Simulation summary

clean, atomically flat fcc Al(111), lateral cell area of 111 Å²
functional: r²SCAN
Δd12: 1.9 %

Al-terminated D513 Ni2Al3(10-10) with a flat, clean surface, primitive surface cell
functional: r²SCAN
Δd12: -7.0 %

C40 NbSi2(0001) with a flat, clean surface, primitive surface cell
functional: r²SCAN
Δd12: -0.3 %

Ti-terminated L10 TiAl(001) with a flat, clean surface, (1×1) slab
functional: r²SCAN
Δd12: -4.8 %

clean, flat (010) facet of CrB-structured ZrSi with Zr termination, (Si) subsurface layer 0.67 Å below the top layer as cut, p(1×1) cell
functional: r²SCAN
Δd12: -65.3 %

clean, flat (100) facet of CsCl-structured RuSi with Si termination, (1×1) slab
functional: r²SCAN
Δd12: 5.4 %

fcc Ir(100) with a flat, clean surface, primitive surface cell
functional: r²SCAN
Δd12: -5.5 %

Al-terminated CsCl-type RhAl(100) with a flat, clean surface, primitive surface cell
functional: r²SCAN
Δd12: -6.7 %

clean Si-terminated MoSi₂(112) surface (C11b), (Mo) subsurface layer 0.65 Å below the top layer as cut, p(1×1) cell
functional: r²SCAN
Δd12: 22.3 %

Mo-terminated A15 Mo3Si(110) with a flat, clean surface, cut with its top layer 0.86 Å above the next (Mo) layer, termination variant 1, primitive surface cell
functional: r²SCAN
Δd12: 2.8 %

clean, atomically flat fcc Cu(322), (1×1) slab
functional: r²SCAN
Δd12: -17.9 %

Si-terminated B20 RhSi(110) with a flat, clean surface, cut with its top layer 0.61 Å above the next (Rh/Si) layer, primitive surface cell
functional: r²SCAN
Δd12: -9.4 %

CsCl-type ScAl(110) with a flat, clean surface, primitive surface cell
functional: r²SCAN
remark: the bare face reconstructs in a wider cell
Δd12: 0.4 %

clean Si-terminated WSi₂(101) surface (C11b), (Si) subsurface layer 0.98 Å below the top layer as cut, p(1×1) cell
functional: r²SCAN
Δd12: 16.2 %

Al-terminated Cmmm Al2Ti(001) with a flat, clean surface, primitive surface cell, with the a axis shorter than b
functional: r²SCAN
Δd12: -2.1 %

clean, flat bcc W(100) surface, (1×1) slab
functional: r²SCAN
remark: the bare face reconstructs in a wider cell
Δd12: -12.2 %

fluorite CoSi2(110) with a flat, clean surface, 120 Å² surface cell
functional: r²SCAN
remark: the bare face reconstructs in this cell
Δd12: -2.3 %

Si-terminated CrB-type CaSi(110) with a flat, clean surface, cut with its top layer 0.57 Å above the next (Si) layer, primitive surface cell
functional: r²SCAN
Δd12: -0.7 %

Si-terminated fluorite NiSi2(111) with a flat, clean surface, (Si) subsurface layer 1.55 Å below the top layer as cut, p(1×1) cell
functional: r²SCAN
Δd12: -21.1 %

Al-terminated C15 Al2La(111) with a flat, clean surface, cut with its top layer 1.76 Å above the next (La) layer, primitive surface cell
functional: r²SCAN
Δd12: -14.4 %

Si-terminated C40 VSi₂(101̄1) with a flat, clean surface, cut with its top layer 0.52 Å above the next (Si/V) layer, primitive surface cell
functional: r²SCAN
Δd12: 1.6 %

C54 TiSi2(001) with a flat, clean surface, 157 Å² surface cell, with a the shortest axis and c the longest
functional: r²SCAN
remark: the bare face reconstructs in this cell
Δd12: 0.6 %

clean, flat bcc Mo(110) surface, (1×1) slab
functional: r²SCAN
Δd12: -4.9 %

clean, flat (100) facet of CsCl-structured NiAl with Ni termination, (1×1) slab
functional: r²SCAN
Δd12: -10.7 %